Calculated properties

When Sc₂ZrAl₆ in P6/mmm, no. 191 is calculated with DFT (PBEsol), the C33 is 150.8 GPa, the C44 is 84.67 GPa, the νH is 0.203, the speed of sound (longitudinal, polycrystalline) is 7.388 km s⁻¹, the transverse sound velocity vt of the polycrystalline aggregate is 4.513 km s⁻¹ and the Debye temperature from elastic wave velocities is 567.9 K.
When CoPtSi₂ in Pmc2₁, no. 26 is calculated with DFT (PBEsol), the compression modulus is 206 GPa.
We ran DFT (PBEsol) on Ba2Ni3 in P-3m1 and found that its enthalpy of formation is -0.06 eV per atom.
We ran EAM (force field) on Ta3Pd2 in I4/mmm (+2% biaxial strain in the (001) plane) and found that its E_strain is 5.229 meV atom⁻¹ and its half-trace of the in-plane stress tensor (compression negative) is 2.476 GPa.